Task: estimate the r2SCAN+U result for Li3NiFeSc3O8 (P2) (remark: the magnetic order is undecided).
Answer: largest atomic magnetic moment 3.40 μ_B, μ0M 0.15 T and ferromagnetic stabilization energy relative to the lowest competing magnetic order -64 meV per magnetic atom

Q: What does the study of adsorption in BEEF-vdW (on RPBE's structures) give for Zr₅Sb₃N(112̄2) (P6₃/mcm, #193) (slab: large)?
A: The σ_BEEF-vdW(ΔE_ads(H)) is 0.08 eV.

Task: estimate the DFT-r2SCAN result for CuTaSe2 (P63mc).
Answer: net magnetic moment μ 0.00 μB/atom

Task: estimate the DFT-r2SCAN result for TlCu₂Se₂ (I4/mmm, #139).
Answer: V/N 21.3 Å^3/atom